{"compound": "MoSSe", "space_group": "Pmmn", "system": "two-dimensional (2D) nanosheet, 4 layers", "method": "HSE06+D3", "cleavage energy [J m-2]": 0.37}
{"compound": "MgY2Au", "system": "slab cut parallel to the (110) plane, about 8 Å thick, with Cu for the outermost Au", "method": "HSE", "E_vac − EF [eV]": 3.49}
{"compound": "KTl2Br3", "space_group": "Immm", "method": "r2SCAN+SOC", "remark": "doubtful: it includes the strain energy of another functional's geometry", "E_form [eV per atom]": -1.34}
{"compound": "RuCu", "space_group": "P-6m2", "method": "BLYP", "computed bandgap [eV]": 0.00}
{"compound": "Mg2Pb3Se3TeS", "space_group": "Imm2", "method": "GGA-PBEsol", "direction-averaged hole mass mh (harmonic mean) [m_0]": 0.163, "median photon energy of the optical transitions [eV]": 2.847}
{"compound": "VNbW2O10", "space_group": "P4mm", "method": "CAM-B3LYP", "remark": "doubtful", "computed largest Eg near the Fermi energy [eV]": 3.783}
{"compound": "MnGa", "space_group": "R-3m", "system": "Hg(Ga) center (site 2 of 3), 1 in 13", "method": "PET-OMat-S (machine-learned potential)", "substitution energy E_sub [eV]": 1.19}
{"compound": "Fe15GaGe4", "space_group": "P4/mmm", "method": "v2-sregTM", "electronic density of states near the Fermi level (within about 0.4 eV) [states/eV per atom]": 0.639, "spin polarisation near the Fermi level [%]": -26.07, "maximum local spin moment [μ_B]": 2.386}
{"compound": "Mg2Ga3AlO8", "space_group": "C2/m", "system": "V(O)^0 center (next to 2 Ga and 2 Mg), 28-atom cell, from the pure elements", "method": "optB88-vdW", "remark": "doubtful: it includes the strain energy of another functional's geometry", "formation energy [eV]": 5.29}
{"compound": "Nb2MoSi2", "space_group": "P4/mbm", "method": "GGA-PBEsol", "cell volume per atom [Å³ per atom]": 15.1}
{"compound": "ScAg8", "space_group": "I4/mmm", "method": "r²SCAN", "cell volume per atom [Å³ per atom]": 17.7}
{"compound": "Ti3AlC", "space_group": "R-3m", "system": "In(Al) center, 1 in 7", "method": "r2SCAN+SOC", "remark": "doubtful: it includes the strain energy of another functional's geometry", "substitution energy E_sub [eV]": 0.05}
{"compound": "AgAl", "space_group": "P4/nmm", "system": "(100) facet, 7.1 Å film", "method": "HSE", "remark": "doubtful", "electronic density of states near the Fermi level (within about 0.2 eV) [states/eV per atom]": 0.303}
{"compound": "CoNi2", "space_group": "C2/c", "system": "(100) surface, 8.0 Å film", "method": "r²SCAN", "E_surf [J m-2]": 2.23}
{"compound": "ZrPtSe4", "space_group": "C2/m", "method": "HSE06+D3", "computed smallest valence-to-conduction band gap at the same k-point [eV]": 1.120}
{"compound": "Nb4Pt", "space_group": "C2/m", "system": "(110) facet, 13.0 Å film", "method": "r²SCAN", "electronic density of states near the Fermi level (within about 0.2 eV) [states/eV per atom]": 0.920}
{"compound": "SrLaAs2O8", "space_group": "I-4", "system": "V(O)^0 center (site 2 of 2), 24-atom cell, from the pure elements", "method": "optB88-vdW", "remark": "doubtful: it includes the strain energy of another functional's geometry", "formation energy [eV]": -0.54}
{"compound": "Ga5Al3Sb8", "space_group": "Cmm2", "method": "PBE0", "computed largest Eg near the Fermi energy [eV]": 1.627, "computed highest occupied to lowest unoccupied eigenvalue gap [eV]": 1.627}
{"compound": "Ni2Cu3Ag3Al2", "space_group": "Pm", "method": "r²SCAN", "E_form [eV per atom]": 0.10}
{"compound": "bct Sn", "space_group": "I4/mmm", "system": "(101) facet, 10.3 Å film", "method": "r²SCAN", "mean nearest-neighbour (NN) spacing [angstrom]": 3.139, "z_max − z_min of the slab's atomic positions [angstrom]": 7.560, "shortest interatomic distance [angstrom]": 3.139}
{"compound": "BaPd4BiP2", "space_group": "P4/mmm", "method": "r²SCAN", "lattice parameter along the a axis [angstrom]": 4.177, "c [angstrom]": 9.824}
{"compound": "Ti2FePt", "space_group": "P4/mmm", "system": "(110) facet, 10.1 Å film", "method": "rev-vdW-DF2", "E_vac − EF [eV]": 4.45}
{"compound": "L21 FeCo2Ga", "system": "Cd(Fe) center, 1 in 8", "method": "r2SCAN+rVV10", "substitution energy E_sub [eV]": 2.50}
{"compound": "Rb2KAt3", "space_group": "P-3m1", "method": "PET-MAD-S 1.6 (machine-learned potential)", "lowest zone-center optical phonon frequency (negative if imaginary) [cm-1]": 27.77}